| Crystal | Space group | Method | Result |
|---|---|---|---|
| DyWB₄ | Pbam | DFT-r2SCAN | static permittivity 36 |
| CrSbO4 | Cmmm | r2SCAN+U and HSE06 | electronic permittivity 4.40; ionic permittivity 5.96; refractive index 2.10; birefringence 0.170; reflectance below the gap 0.126; electronic polarisability 8.22 Å³ per formula unit |